MnCo4Ga5 (P4/mmm), (101) surface by r2SCAN meta-GGA => surface energy 1.9 J/m²
SrLaCu4 (Pmmm, #47), ion: Cu, by: vacancy, directions: 1 by a learned potential (on structures that it relaxed and DFT didn't) => Cu vacancy migration barrier along the lowest-energy path (machine-learning potential) 0.38 eV
SrMg6In4 (P-6m2) by r2SCAN+rVV10 => ρ_calc 4.17 g/cm3, energy above the convex hull of competing phases 22 meV atom⁻¹, crystal binding energy relative to isolated atoms 2.36 eV per atom, DOS at the Fermi level 0.30 per eV per atom
SrCu4Ag (Cmmm, #65) by r2SCAN meta-GGA => net magnetization 0.0 μ_B/atom
Mn2Al5(0001) slab (P63/mmc, #194), slab: large by RPBE => ΔE_H (RPBE) -0.37 eV, ΔE_Cl (RPBE) -1.75 eV, ΔE_H* − ΔE_Cl* (RPBE) 1.38 eV
K3GdI3Cl3 (R3, #146) by r2SCAN+U, at the ground state's structure => estimated depth of the Ce³⁺ 5d level below the conduction band edge 0.87 eV
RbGdMo2O8 (rubidium gadolinium bis(molybdate)) (Pbcn, #60), (010) facet by r2SCAN meta-GGA => surface energy 0.2 J/m²
chalcopyrite ZnGeSb2 by HSE06+D3 => E_f 0.0 eV per atom
GaAl2P3 (Cc, #9) by an optimally tuned hybrid (PBE-based) => optimally tuned short-range exact-exchange fraction 26.5 %, spatial spread of the Wannier orbital on which the hybrid functional is tuned 2.78 Å²
Y2CrSbO7 (Imma), neutral O vacancy by r2SCAN meta-GGA => change in net magnetic moment per vacancy 0.00 Bohr magnetons
CsYI4 (C2/c, #15), substitutional Zr impurity at the Y site by the study of a defect in HSE06 (with r2SCAN+rVV10's lattice and size correction) => defect acceptor charge transition level (CTL) relative to E_V from the HSE06 hybrid functional 3.37 eV, ionisation energy of the defect's deepest level with respect to the nearer band edge (HSE06) 1.93 eV, dopant donor ionisation energy from the conduction-band edge calculated with HSE06 1.93 eV
Sm3Co2Ge3(001) slab (Cmcm, #63) by r2SCAN meta-GGA => surface energy 1.1 J/m²
ScZrN2 (P4/mmm), dilute Fe solute by r2SCAN meta-GGA => enthalpy of dissolution per Fe atom 0.79 eV, Fe solution enthalpy at saturation 0.79 eV, lattice volume change per dissolved iron atom -2.2 Å³
CrNi12Zn3 (P4/mmm, #123) by r2SCAN meta-GGA => bulk modulus 193 GPa
Ta3Al(001) slab (Cmcm, #63) by r2SCAN meta-GGA => non-dissociative NH3 adsorption energy with the r2SCAN functional -1.05 eV
chalcopyrite AGSe (I-42d, #122) by r2SCAN meta-GGA => E_f -0.5 eV per atom; vs lab value: formation enthalpy = -239.4 kJ/mol, or -0.6203 eV/atom (298 K, EMF)
MgZnSi2As4 (I-4, #82) by r2SCAN meta-GGA => V/N 22 Å3/atom
AgCuHgSnSe4 (I-4), (123) surface by r2SCAN meta-GGA => surface energy 0.4 J/m²
ZrTi5N4(100) slab (C2/m, #12) by RPA, on RPBE's structures => RPA adsorption energy of CO -3.71 eV
Sc4ZrO (C2/c), (11-3) surface by r2SCAN+rVV10 => surface energy 1.6 J/m²
scheelite-type lutetium orthovanadate by r2SCAN meta-GGA => ρ_calc 7.05 g/cm3, energy above the convex hull of competing phases 20 meV atom⁻¹, crystal binding energy relative to isolated atoms 6.59 eV per atom; vs lab value: LuVO4 (zircon type, I41/amd): density = 6.23 g/cm³
Ge3TeS2 (C2/m, #12) by r2SCAN+rVV10 => G 18 GPa, modulus of elasticity 44 GPa
Zn4Se3S (R3m, #160) by r2SCAN+rVV10 => E_f -0.9 eV per atom
Al4GeC4 (P63mc, #186) by r2SCAN meta-GGA => smallest principal value of the conduction-band effective mass tensor 0.28 m₀, heaviest principal electron mass 0.40 m₀, energy separation to the next conduction band at the CBM 0.32 eV, minimum energy separation to the next conduction band for states near the CBM 0.18 eV, energy separation between the CBM and the opposite-spin conduction band edge 0.00 eV, effective hole mass m_h* along the direction of smallest mass 1.41 m₀